First-principles data

Calculations on the AlH(CH3)2I* → Al(CH3)2I* + H* step on a η2-CuAl(001) slab with Al/Cu termination, Miller indices referred to axes b < c < a with r2SCAN+rVV10//rev-vdW-DF2 (remark: this method puts whole depositions too far uphill) yield a reaction energy (each species adsorbed separately) of -0.06 eV.
With r2SCAN+rVV10//rev-vdW-DF2, we obtain for the surface reaction CH3CH2I* → CH3CHI* + H* over Rh(111) at a Me-amd coverage of 2.5 per nm² (1.57 nm² cell, Me-amd: N,N'-dimethylacetamidinate) (remark: not checked against measurements; the slab's lower magnetic state isn't used) a reaction energy (each species adsorbed separately) of 0.31 eV.
With r2SCAN+rVV10, we obtain for the reaction N-Si(SiCl3)Cl2* + NH2 → N-Si(SiCl3)Cl(NH2)* + Cl (ligand's substitution by a radical; following N-H* + Si2Cl6 → N-Si(SiCl3)Cl2* + HCl; the grafted Si is bonded to one NH of the surface; SiCl3 = trichlorosilyl) on β-phase Si3N4(0001) at coverages of 6.0 NH2 nm⁻² and 6.0 NH nm⁻² (A_cell = 1.50 nm²) (remark: not checked against measurements) a reaction energy (from the separated reactants to the separated products) of 0.09 eV.
With r2SCAN+rVV10, we obtain for the ligand transfer F* + SiCl2(CH3)2 → Cl* + SiFCl(CH3)2, which hands Cl to a top Ga atom (originally bonded to 3 N and 3 F) on GaN(0001), with three F for every four top Ga atoms (1.40 nm² cell) (remark: not checked against measurements; the polar slab has an unscreened field) a reaction energy (from the separated reactants to the separated products, in the surface's lowest form found) of -0.92 eV.
With RPBE//r2SCAN+rVV10, we obtain for the etch step (*Ge)(*GeH)2Ge• + PF5(g) → (*Ge)(*GeH)2GeF + PF4(g) (the dangling bond taking F from PF5) on H/Ge(110) at a coverage of one H on every top-layer Ge atom (A_cell = 1.36 nm²) (remark: not checked against measurements) a reaction energy (from the separated reactants to the separated products) of 0.47 eV, a reaction energy (from the separated reactants to the adsorbed products, before desorption) of 0.54 eV and a desorption energy of the gaseous product of -0.07 eV.
Calculations on the reaction Zr(MeCp)(CH3)* → Zr(CH3)* + (MeCp)* on Si-terminated ZrSi2(021) (axes c < a < b) with rev-vdW-DF2 (remark: this method puts whole depositions too far uphill) yield a reaction energy (each species adsorbed separately) of 1.19 eV.
Calculations on H2* → 2 H* on Cp-precovered Mo(321) (2.4 Cp/nm²) (slab cell with a surface area of 1.67 nm²) with optB88-vdW//rev-vdW-DF2 (remark: not checked against measurements; the layer has a lower arrangement that the search missed) yield a reaction energy (each species adsorbed separately) of -0.91 eV.
Calculations on SiHI3(ads) → SiI3(ads) + H(ads) on hexagonal MoSi2(10-11) (Si termination) with RPBE//rev-vdW-DF2 (remark: not checked against measurements; the surface itself rearranges; an adsorbate has partly split) yield a reaction energy (each species adsorbed separately) of -0.69 eV.
Calculations on the elementary step CH2NH2* → CHNH2* + H* on the Al/Cu-terminated θ-CuAl2(101) surface with RPBE//rev-vdW-DF2 (remark: not checked against measurements) yield a reaction energy (each species adsorbed separately) of 0.58 eV.
Calculations on the reaction O-H* + O-InMe2* → (O)2InMe* + CH4 (later ligand exchange; following O-H* + InMe3 → O-InMe2* + CH4; the grafted In is bonded to one O and one OH of the surface) on hydroxylated monoclinic HfO2(-111), with 2.3 terminal OH and 2.3 bridging OH per nm² (1.31 nm² cell) with RPBE//r2SCAN+rVV10 (remark: not checked against measurements) yield a reaction energy (to the separated products) of 0.09 eV, a reaction energy (to the adsorbed products, before desorption) of 0.25 eV and a desorption energy of the gaseous product of -0.15 eV.
With optB88-vdW//rev-vdW-DF2, we obtain for the surface reaction CH3OH(ads) → CH2OH(ads) + H(ads) on Ir(111) precovered with 1.9 ethylcyclopentadienyl groups per nm² (slab cell with a surface area of 1.61 nm²) (remark: not checked against measurements) a reaction energy (each species adsorbed separately) of 0.06 eV.
With optB88-vdW//rev-vdW-DF2, we obtain for the formation of SiCH₃* and an adsorbed iodine atom from SiICH₃* on silicon-terminated C49-type TiSi₂(021) (Miller indices for a < c < b) (remark: not checked against measurements) a reaction energy (each species adsorbed separately) of -0.67 eV.
Calculations on the reaction SiI2N(C(CH3)(NCH3))(CH3)* → SiIN(C(CH3)(NCH3))(CH3)* + I* on Co/Si-terminated CoSi2(110) with RPBE//rev-vdW-DF2 (remark: not checked against measurements) yield a reaction energy (each species adsorbed separately) of -0.04 eV.
Calculations on the etch step (*F)2(*O)(*OH)2AlF → the surface without it + AlF3(g) (AlF3 leaving; once the site has reacted with 3 HF) on bare (1-102)-oriented α-Al2O3 surface (A_cell = 1.22 nm²) with rev-vdW-DF2//r2SCAN+rVV10 (remark: not checked against measurements; other bonds change too) yield a reaction energy (to the separated products) of 3.59 eV and a desorption energy of the gaseous product of 3.24 eV.
With PBE0-D3(BJ) on r2SCAN+rVV10 geometries, we obtain for the reaction Hf-O + H2 → Hf-H + H-O of one molecule with one Hf-O bond in a-La2Hf2O7 (single site picked for low TS energy, d(Hf–O) = 1.98 Å, attacked Hf coordination 6 O, leaving O coordination 1 Hf + 2 La, angles to the bond at that O = 106°, 128°) (remark: the same calculation in r2SCAN+rVV10 missed its lab check on reaction energies; a learned potential made the glass; other bonds change too; the search is unsure in glasses with a metal; the attacked bond doesn't fully break; the energy may include a settling of the glass) a reaction energy (from the free gas and the empty glass, negative if favourable) of 0.28 eV.
With optB88-vdW//rev-vdW-DF2, we obtain for the reaction CH3N* → CH2N* + H* on Al-terminated D023-ZrAl3(110) (remark: not checked against measurements) a reaction energy (each species adsorbed separately) of 0.28 eV.
Calculations on the reaction TiCpCl2* → TiCl2* + (Cp)* on Si/Ti-terminated Ti5Si3(0001) with optB88-vdW//rev-vdW-DF2 (remark: this method puts whole depositions too far uphill; the program warned about an electronic state; an adsorbate's ring lies on the surface, and has nearly left its metal) yield a reaction energy (each species adsorbed separately) of 0.18 eV.
Calculations on the reaction Si2H5* → SiH(SiH3)* + H* (decomposition of an adsorbed fragment; the group's H moves to a surface Ge atom that is two bonds from its site, and its Si atom bonds to a surface Ge atom that is two bonds from its site) at the two atoms of one dimer (Ge-Si2H5 and Ge-H) on Ge monolayer on Si(001)-(2×1), bare except at the reaction site (in-plane supercell area 2.36 nm²) with RPBE//r2SCAN+rVV10 (remark: not checked against measurements; a state with two lone dangling bonds may have a lower, spin-polarized form; the reference surface relaxed to a lower form) yield a reaction energy of 0.26 eV.
With r2SCAN+rVV10//rev-vdW-DF2, we obtain for the reaction Al(EtCp)Cl2* → Al(EtCp)Cl* + Cl* on Al-terminated NiAl(100) (remark: this method puts whole depositions too far uphill; an adsorbate's ring lies on the surface, and has nearly left its metal) a reaction energy (each species adsorbed separately) of 0.02 eV.
With rev-vdW-DF2, we obtain for the reaction SiCl2F2* → SiCl2F* + F* on Ni/Si-terminated NiSi(010) (axes b < a < c) (remark: not checked against measurements) a reaction energy (each species adsorbed separately) of -0.95 eV.
Calculations on the loss of one H atom from adsorbed Hf(NH3)Cl3 to the Hf/N-terminated HfN(100) surface, leaving Hf(NH2)Cl3* and H* with RPBE//rev-vdW-DF2 (remark: this method puts whole depositions too far uphill) yield a reaction energy (each species adsorbed separately) of -1.54 eV.
With rev-vdW-DF2 on r2SCAN+rVV10 geometries, we obtain for the reaction Mg-O + NH3 → Mg-NH2 + H-O of one molecule with one Mg-O bond in a-CaMgSi2O6 (at one 2.19 Å bond picked as typical, with the attacked Mg bonded to 6 O, and the leaving O to 1 Si, 2 Mg and 1 Ca at angles of 93°, 113° and 138° to the bond) (remark: the same calculation in r2SCAN+rVV10 missed its lab check on reaction energies; a learned potential made the glass; other bonds change too; the search is unsure in glasses with a metal) a reaction energy (from the free gas and the empty glass, negative if favourable) of 1.70 eV.
With RPBE//r2SCAN+rVV10, we obtain for the reaction Ti(NMe2)3* → Ti(NMe2)2* + NMe2* (further dissociation; following Ti(NMe2)4 → Ti(NMe2)3* + NMe2*; the grafted Ti is bonded to four W of the surface) on W(110) surface, no adsorbates or surface termination groups (in-plane supercell area 1.13 nm²) (remark: not checked against measurements) a reaction energy of -0.11 eV.
With r2SCAN+rVV10, we obtain for the etch step (*Si)3SiBr + Cl(g) → Si-Cl-Si, with the radical bridging the two atoms whose bond has parted (Cl• breaking the Si-Si back bond) on Si(111):Br with one Br per top Si (1.15 nm² slab cell) (remark: not checked against measurements; its electronic state is in doubt; without the halogen atom's spin-orbit coupling) a reaction energy (from the separated reactants to the product) of 0.50 eV.